First-principles data

compound & system & functional & remark & 0 K thermochemical threshold energy [eV] \\
\hline
gas-phase dissociative ionization e⁻ + CoCl2(PMe3) → CoCl2 + PMe3⁺ + 2 e⁻ & - & r²SCAN-D4//ωB97X-D3(BJ) & not checked against measurements & 8.99 \\
gas-phase dissociative electron attachment e⁻ + CH2C≡CH → C2H⁻ + CH2 & parent molecule: propargyl radical & CCSD(T)//ωB97X-D3(BJ) & not checked against measurements & 3.21 \\
the gas-phase dissociative electron attachment e⁻ + InH3(NHMe2) → InH2(NHMe2)⁻ (as loosely held pieces) + H & - & CCSD(T)//ωB97X-D3(BJ) & not checked against measurements & 2.24 \\
process e⁻ + ZnF(NH$_{2}$) → ZnF⁻ + NH$_{2}$ (DEA, gas phase) & - & ωB97M-V//ωB97X-D3(BJ) & not checked against measurements & 1.56 \\
gas-phase dissociative ionization e⁻ + Zr(OMe)4(CO) → Zr(OMe)3(CO) + OCH3⁺ (rearranged) + 2 e⁻ & - & B2GP-PLYP-D3(BJ)//ωB97X-D3(BJ) & not checked against measurements & 11.64 \\
electron-attachment-induced fragmentation of vapor-phase NbCl$_{5}$(NH$_{3}$) into NbCl$_{4}$(NH$_{3}$)⁻ and neutral Cl & - & B2GP-PLYP-D3(BJ)//ωB97X-D3(BJ) & not checked against measurements & 0.89 \\
gas-phase dissociative ionization e⁻ + ZnH(tBu) → ZnH⁺ + tBu + 2 e⁻ & - & CCSD(T)//ωB97X-D3(BJ) & not checked against measurements & 10.61 \\
gas-phase dissociative ionization e⁻ + HfCp2(NH2)2 → HfCp2(NH2)⁺ + NH2 + 2 e⁻ & - & ωB97M-V//ωB97X-D3(BJ) & not checked against measurements & 9.02 \\
the gas-phase ion-pair formation e⁻ + HfF4(AsH3) → HfF3(AsH3)⁺ + F⁻ + e⁻ & - & PBE0-D3(BJ)//ωB97X-D3(BJ) & not checked against measurements & 9.68 \\
gas-phase dissociative electron attachment e⁻ + RuCpH(CO) → RuCp(CO)⁻ + H & - & PBE0-D3(BJ)//ωB97X-D3(BJ) & not checked against measurements & 1.68 \\
the gas-phase dissociative electron attachment e⁻ + InF3(SMe2) → InF3⁻ + Me2S & - & ωB97M-V//ωB97X-D3(BJ) & not checked against measurements & -1.18 \\
process e⁻ + SnCl(NH$_{2}$) → SnCl⁻ + NH$_{2}$ (DEA, gas phase) & - & ωB97M-V//ωB97X-D3(BJ) & not checked against measurements & 1.94 \\
gas-phase electron-impact dissociative ionization e + SiFBrI$_{2}$ → SiFBrI⁺ + I + 2e & - & PBE0-D3(BJ)//ωB97X-D3(BJ) & not checked against measurements & 10.83 \\
gas-phase dissociative electron attachment e⁻ + BH(NHMe)2 → B(NHMe)2⁻ + H & - & PBE0-D3(BJ)//ωB97X-D3(BJ) & not checked against measurements & 4.37 \\
gas-phase dissociative electron attachment e⁻ + GeCp(OH) → Ge(OH)⁻ + Cp & - & B2GP-PLYP-D3(BJ)//ωB97X-D3(BJ) & not checked against measurements & 2.38 \\
gas-phase dissociative ionization e⁻ + Pd(allyl)H → Pd(allyl) + H⁺ + 2 e⁻ & - & PBE0-D3(BJ)//ωB97X-D3(BJ) & not checked against measurements & 16.30 \\